Calculated properties

According to r2SCAN+rVV10, amorphous Si35Ti7Te58 oxide (remark: a learned potential made the glass) has an ion-clamped dielectric constant of 3.66 and a static relative permittivity of 14.0. At the r2SCAN+rVV10 level, melt-quenched amorphous (Ta2O5)0.62(La2O3)0.38 (remark: a learned potential made the glass) shows an ion-clamped dielectric constant of 4.23 and a static relative permittivity of 21.5. At the r2SCAN+rVV10 level, melt-quenched amorphous (TiO2)0.65(ZrO2)0.27(SiO2)0.08 (remark: a learned potential made the glass) shows an ion-clamped dielectric constant of 5.12 and a static relative permittivity of 25.9. At the r2SCAN+rVV10 level, melt-quenched amorphous Ge41S59 (at.%) (remark: a learned potential made the glass) shows an ion-clamped dielectric constant of 6.46 and a static relative permittivity of 13.4. At the r2SCAN+rVV10 level, amorphous As36Ge28S36 (remark: a learned potential made the glass) shows an ion-clamped dielectric constant of 9.03 and a static relative permittivity of 12.7. According to r2SCAN+rVV10, melt-quenched amorphous (GeO2)0.343(Ga2O3)0.143(SnO2)0.286(WO3)0.229 (remark: a learned potential made the glass) has an ion-clamped dielectric constant of 3.36 and a static relative permittivity of 9.94. At the r2SCAN+rVV10 level, melt-quenched amorphous Ge5Se63S32 (at.%) (remark: a learned potential made the glass) shows an ion-clamped dielectric constant of 6.21 and a static relative permittivity of 7.13. According to r2SCAN+rVV10, melt-quenched amorphous (ZrO2)0.5(PbO)0.25(TiO2)0.25 (remark: a learned potential made the glass) has an ion-clamped dielectric constant of 4.80 and a static relative permittivity of 25.2. At the r2SCAN+rVV10 level, melt-quenched amorphous Si0.89B0.11O1.667N0.185 (remark: a learned potential made the glass; the cells have voids) shows an ion-clamped dielectric constant of 2.31 and a static relative permittivity of 4.13. At the r2SCAN+rVV10 level, amorphous As16Se48S26Te10 (remark: a learned potential made the glass) shows an ion-clamped dielectric constant of 7.76 and a static relative permittivity of 11.5. At the r2SCAN+rVV10 level, amorphous Ge40S32Se28 (remark: a learned potential made the glass) shows an ion-clamped dielectric constant of 7.30 and a static relative permittivity of 12.9. According to r2SCAN+rVV10, amorphous In50Hf26Zr24 oxide (remark: a learned potential made the glass) has an ion-clamped dielectric constant of 4.43 and a static relative permittivity of 20.5. According to r2SCAN+rVV10, melt-quenched amorphous La40O60 (at.%) (remark: a learned potential made the glass) has an ion-clamped dielectric constant of 4.29 and a static relative permittivity of 27.7. At the r2SCAN+rVV10 level, melt-quenched amorphous (SiO2)0.66(MgO)0.2(GeO2)0.14 (remark: a learned potential made the glass; the cells have voids) shows an ion-clamped dielectric constant of 2.35 and a static relative permittivity of 5.33. According to r2SCAN+rVV10, amorphous As5Se51S44 (remark: a learned potential made the glass) has an ion-clamped dielectric constant of 5.99 and a static relative permittivity of 6.98. According to r2SCAN+rVV10, melt-quenched amorphous Ge14Sb20Te16Se50 (at.%) (remark: a learned potential made the glass) has an ion-clamped dielectric constant of 9.54 and a static relative permittivity of 18.6. According to r2SCAN+rVV10, melt-quenched amorphous (B2O3)0.591(Y2O3)0.148(SiO2)0.261 (remark: a learned potential made the glass) has an ion-clamped dielectric constant of 2.56 and a static relative permittivity of 6.17. According to r2SCAN+rVV10, amorphous Al75Te25 oxide (remark: a learned potential made the glass) has an ion-clamped dielectric constant of 3.31 and a static relative permittivity of 10.9. According to r2SCAN+rVV10, melt-quenched amorphous (SiO2)0.85(SrO)0.15 (remark: a learned potential made the glass) has an ion-clamped dielectric constant of 2.33 and a static relative permittivity of 5.51. At the r2SCAN+rVV10 level, amorphous Ti57Te43 oxide (remark: a learned potential made the glass) shows an ion-clamped dielectric constant of 5.08 and a static relative permittivity of 26.4. According to r2SCAN+rVV10, amorphous Si34Ge26Te40 (remark: a learned potential made the glass) has an ion-clamped dielectric constant of 13.3 and a static relative permittivity of 19.2. According to r2SCAN+rVV10, melt-quenched amorphous (Al2O3)0.515(BaO)0.485 (remark: a learned potential made the glass) has an ion-clamped dielectric constant of 2.88 and a static relative permittivity of 11.7. At the r2SCAN+rVV10 level, melt-quenched amorphous Hf0.54Zr0.2Y0.15Si0.11O1.065N0.573 (remark: a learned potential made the glass) shows an ion-clamped dielectric constant of 5.20 and a static relative permittivity of 21.5. According to r2SCAN+rVV10, melt-quenched amorphous (SiO2)0.824(B2O3)0.088(Y2O3)0.088 (remark: a learned potential made the glass) has an ion-clamped dielectric constant of 2.42 and a static relative permittivity of 5.61.